cubic AlB3N4 (P-43m), at a pressure of 16 GPa / DFT (r2SCAN) / V/N 6.7 Å³ per atom